{"compound": "4H-SiC", "space_group": "P6₃mc, hexagonal", "system": "complex formed by B replacing C and Be replacing Si, 4H polytype, charge -2, spin 1/2, on the hexagonal site of Si and the quasi-cubic site of C, about Cs symmetry, nucleus: B with 3 Si at 1.91 Å and 1 Be at 2.12 Å, part of the defect and with the most spin", "method": "r2SCAN on HSE06 geometries", "quadrupole coupling eQVzz/h of ¹¹B [MHz]": 2.11, "net spin on the atom (in its Voronoi cell) [electrons]": 0.494}
{"compound": "BN", "space_group": "F-43m", "system": "Mg on B's site next to interstitial H, charge +1, spin 1/2, about Cs symmetry, nucleus: B with 4 N at 1.52 to 1.57 Å, 1.52 Å from the atom with the most spin, mean of 2 alike", "method": "r2SCAN on HSE06 geometries", "remark": "probably depends on the cell's size", "quadrupole coupling eQVzz/h of ¹¹B [MHz]": -0.36, "net spin on the atom (in its Voronoi cell) [electrons]": -0.002}
{"compound": "diamond cubic Si", "space_group": "Fd-3m", "system": "B on Si's site next to Se on Si's site, charge 0, spin 1/2, about Cs symmetry, nucleus: B with 3 Si at 2.07 Å and 1 Se at 2.38 Å, part of the defect, 4.1 Å from the atom with the most spin", "method": "HSE06", "remark": "probably depends on the cell's size", "quadrupole coupling eQVzz/h of ¹¹B [MHz]": 2.84, "field-gradient asymmetry η": 0.00, "net spin on the atom (in its Voronoi cell) [electrons]": 0.087, "net s spin on the atom (in its PAW sphere) [electrons]": 0.003, "net p spin on the atom (in its PAW sphere) [electrons]": 0.037}